Computed values

Ba₄OCl₆ (P6₃mc, hexagonal) by r²SCAN+rVV10 and r²SCAN (remark: signs depend on the cell's orientation) → piezoelectric stress coefficient (e15) 0.05 C/m², piezoelectric stress coefficient (e31) 0.08 C/m², piezoelectric stress coefficient (e33) -0.33 C/m²
Ag₂HgGeTeS₃ (Cm, monoclinic) by r²SCAN+rVV10 and r²SCAN (remark: signs depend on the cell's orientation) → piezoelectric stress coefficient (e31) 0.27 C/m², piezoelectric stress coefficient (e32) 0.02 C/m², piezoelectric stress coefficient (e33) 0.12 C/m², piezoelectric stress coefficient (e35) -0.01 C/m²
BaTe₃ (P-42₁m, tetragonal) by r²SCAN+rVV10 and r²SCAN (remark: signs depend on the cell's orientation) → piezoelectric stress coefficient (e14) -0.02 C/m², piezoelectric stress coefficient (e36) 0.09 C/m²
beta-Ga₂Se₃ by DFT (r2SCAN) (remark: signs depend on the cell's orientation) → piezoelectric stress coefficient (e31) 0.03 C/m², piezoelectric stress coefficient (e32) 0.07 C/m², piezoelectric stress coefficient (e33) -0.11 C/m², piezoelectric stress coefficient (e35) 0.00 C/m²
LiH₂AsO₄ (Pna2₁, orthorhombic) by DFT (r2SCAN) (remark: signs depend on the cell's orientation) → piezoelectric stress coefficient (e15) -0.22 C/m², piezoelectric stress coefficient (e24) 0.03 C/m², piezoelectric stress coefficient (e31) -0.23 C/m², piezoelectric stress coefficient (e32) 0.05 C/m², piezoelectric stress coefficient (e33) -0.47 C/m²
TiMnIrGe (F-43m, cubic) by DFT (r2SCAN) (remark: signs depend on the cell's orientation) → piezoelectric stress coefficient (e14) -0.54 C/m²
YBi₂MnO₆ (P1, triclinic) by r²SCAN+U and HSE06 (remark: signs depend on the cell's orientation) → piezoelectric stress coefficient (e11) -0.81 C/m², piezoelectric stress coefficient (e12) -3.03 C/m², piezoelectric stress coefficient (e13) -0.81 C/m², piezoelectric stress coefficient (e14) 0.23 C/m², piezoelectric stress coefficient (e15) -0.40 C/m², piezoelectric stress coefficient (e16) 1.11 C/m²
K₂LiBO₃ (C2, monoclinic) by DFT (r2SCAN) (remark: signs depend on the cell's orientation) → piezoelectric stress coefficient (e34) -0.01 C/m², piezoelectric stress coefficient (e36) -0.14 C/m²
Cu₂HgSiSe₃S (Cm, monoclinic) by DFT (r2SCAN) (remark: signs depend on the cell's orientation) → piezoelectric stress coefficient (e11) 0.18 C/m², piezoelectric stress coefficient (e12) 0.03 C/m², piezoelectric stress coefficient (e13) 0.05 C/m², piezoelectric stress coefficient (e15) -0.50 C/m², piezoelectric stress coefficient (e24) 0.40 C/m², piezoelectric stress coefficient (e26) -0.01 C/m²
ZnInF4 (P1) by DFT (r2SCAN) (remark: signs depend on the cell's orientation) → piezoelectric stress coefficient (e31) 0.02 C/m², piezoelectric stress coefficient (e32) 0.13 C/m², piezoelectric stress coefficient (e33) 0.06 C/m², piezoelectric stress coefficient (e34) 0.04 C/m², piezoelectric stress coefficient (e35) -0.09 C/m², piezoelectric stress coefficient (e36) -0.06 C/m²
CaCr₂O₇ (P2₁, monoclinic) by DFT (r2SCAN) (remark: signs depend on the cell's orientation) → piezoelectric stress coefficient (e34) -0.04 C/m², piezoelectric stress coefficient (e36) 0.01 C/m²
AlPO4 (P21) by DFT (r2SCAN) (remark: signs depend on the cell's orientation) → piezoelectric stress coefficient (e34) -0.11 C/m², piezoelectric stress coefficient (e36) -0.01 C/m²
Al₁₇O₂₁N₃ (P1, triclinic) by DFT (r2SCAN) (remark: signs depend on the cell's orientation) → piezoelectric stress coefficient (e21) 0.04 C/m², piezoelectric stress coefficient (e22) -0.11 C/m², piezoelectric stress coefficient (e23) 0.04 C/m², piezoelectric stress coefficient (e24) 0.03 C/m², piezoelectric stress coefficient (e25) 0.00 C/m², piezoelectric stress coefficient (e26) 0.01 C/m²
CaAs₂S₄ (P1, triclinic) by r²SCAN+rVV10 and r²SCAN (remark: signs depend on the cell's orientation) → piezoelectric stress coefficient (e21) -0.10 C/m², piezoelectric stress coefficient (e22) 0.19 C/m², piezoelectric stress coefficient (e23) 0.03 C/m², piezoelectric stress coefficient (e24) 0.09 C/m², piezoelectric stress coefficient (e25) -0.02 C/m², piezoelectric stress coefficient (e26) 0.00 C/m²
Sr₂BiAlS₅ (Cmc2₁, orthorhombic) by DFT (r2SCAN) (remark: signs depend on the cell's orientation) → piezoelectric stress coefficient (e15) 0.42 C/m², piezoelectric stress coefficient (e24) -0.04 C/m², piezoelectric stress coefficient (e31) 0.11 C/m², piezoelectric stress coefficient (e32) 0.07 C/m², piezoelectric stress coefficient (e33) 0.07 C/m²
MgCd₂ZnSe₄ (I-4, tetragonal) by r²SCAN+rVV10 and r²SCAN (remark: signs depend on the cell's orientation) → piezoelectric stress coefficient (e14) -0.20 C/m², piezoelectric stress coefficient (e15) 0.01 C/m², piezoelectric stress coefficient (e31) 0.01 C/m², piezoelectric stress coefficient (e36) -0.19 C/m²
Cs3Ta(O2)4 (I-42m) by DFT (r2SCAN) (remark: signs depend on the cell's orientation) → piezoelectric stress coefficient (e14) -0.06 C/m², piezoelectric stress coefficient (e36) -0.21 C/m²
Ga₂AlN₃ (Imm2, orthorhombic) by DFT (r2SCAN) (remark: signs depend on the cell's orientation) → piezoelectric stress coefficient (e15) 0.40 C/m², piezoelectric stress coefficient (e24) -0.41 C/m², piezoelectric stress coefficient (e31) 0.43 C/m², piezoelectric stress coefficient (e32) -0.41 C/m², piezoelectric stress coefficient (e33) -0.01 C/m²
Lu₅Y₃O₁₂ (I2₁2₁2₁, orthorhombic) by DFT (r2SCAN) (remark: signs depend on the cell's orientation) → piezoelectric stress coefficient (e14) 0.01 C/m², piezoelectric stress coefficient (e25) 0.01 C/m², piezoelectric stress coefficient (e36) 0.02 C/m²
Ca₄MgNi₃Si₈O₂₄ (C2, monoclinic) by r²SCAN+U and HSE06 (remark: signs depend on the cell's orientation) → piezoelectric stress coefficient (e34) 0.02 C/m², piezoelectric stress coefficient (e36) 0.00 C/m²
AuAl₅S₈ (F-43m, cubic) by DFT (r2SCAN) (remark: signs depend on the cell's orientation) → piezoelectric stress coefficient (e14) -0.13 C/m²
ZnIn₃AsTe₄ (P1, triclinic) by r²SCAN+rVV10 and r²SCAN (remark: signs depend on the cell's orientation) → piezoelectric stress coefficient (e11) 0.00 C/m², piezoelectric stress coefficient (e12) -0.07 C/m², piezoelectric stress coefficient (e13) 0.09 C/m², piezoelectric stress coefficient (e14) 0.06 C/m², piezoelectric stress coefficient (e15) 0.03 C/m², piezoelectric stress coefficient (e16) -0.02 C/m²
BaGa₂SiSe₆ (P1, triclinic) by r²SCAN+rVV10 and r²SCAN (remark: signs depend on the cell's orientation) → piezoelectric stress coefficient (e21) -0.01 C/m², piezoelectric stress coefficient (e22) -0.29 C/m², piezoelectric stress coefficient (e23) -0.13 C/m², piezoelectric stress coefficient (e24) -0.13 C/m², piezoelectric stress coefficient (e25) -0.13 C/m², piezoelectric stress coefficient (e26) -0.07 C/m²
LiFe₂F₆ (P4₂nm, tetragonal) by r²SCAN+U and HSE06 (remark: signs depend on the cell's orientation) → piezoelectric stress coefficient (e15) -0.10 C/m², piezoelectric stress coefficient (e31) 0.10 C/m², piezoelectric stress coefficient (e33) 0.28 C/m²
AlO(OH) (Cmc21) by r²SCAN+rVV10 and r²SCAN (remark: signs depend on the cell's orientation) → piezoelectric stress coefficient (e15) -0.07 C/m², piezoelectric stress coefficient (e24) -1.07 C/m², piezoelectric stress coefficient (e31) -0.22 C/m², piezoelectric stress coefficient (e32) -0.76 C/m², piezoelectric stress coefficient (e33) -0.50 C/m²
IrAsS (Pca2₁, orthorhombic) by DFT (r2SCAN) (remark: signs depend on the cell's orientation) → piezoelectric stress coefficient (e15) -0.08 C/m², piezoelectric stress coefficient (e24) 0.04 C/m², piezoelectric stress coefficient (e31) -0.01 C/m², piezoelectric stress coefficient (e32) 0.17 C/m², piezoelectric stress coefficient (e33) 0.11 C/m²
PbMn(SO₄)₂ (P4₃2₁2, tetragonal) by r²SCAN+U and HSE06 (remark: signs depend on the cell's orientation) → piezoelectric stress coefficient (e14) 0.07 C/m²
ZnAl₄S₇ (Pmn2₁, orthorhombic) by r²SCAN+rVV10 and r²SCAN (remark: signs depend on the cell's orientation) → piezoelectric stress coefficient (e15) -0.04 C/m², piezoelectric stress coefficient (e24) -0.12 C/m², piezoelectric stress coefficient (e31) -0.02 C/m², piezoelectric stress coefficient (e32) -0.03 C/m², piezoelectric stress coefficient (e33) 0.24 C/m²
BiS₂ (P2₁, monoclinic) by r²SCAN+rVV10 and r²SCAN (remark: signs depend on the cell's orientation) → piezoelectric stress coefficient (e14) 0.00 C/m², piezoelectric stress coefficient (e16) 0.01 C/m², piezoelectric stress coefficient (e21) -0.14 C/m², piezoelectric stress coefficient (e22) -0.39 C/m², piezoelectric stress coefficient (e23) 0.06 C/m², piezoelectric stress coefficient (e25) 0.00 C/m²
Li4Ga3Si3O12Br (P-43n) by DFT (r2SCAN) (remark: signs depend on the cell's orientation) → piezoelectric stress coefficient (e14) 0.17 C/m²
C₂H₃InO₅ (I-42d, tetragonal) by r²SCAN+rVV10 and r²SCAN (remark: signs depend on the cell's orientation) → piezoelectric stress coefficient (e14) -0.07 C/m², piezoelectric stress coefficient (e36) -0.15 C/m²
Al₂SnTe (I-42d, tetragonal) by r²SCAN+rVV10 and r²SCAN (remark: signs depend on the cell's orientation) → piezoelectric stress coefficient (e14) 0.21 C/m², piezoelectric stress coefficient (e36) 0.18 C/m²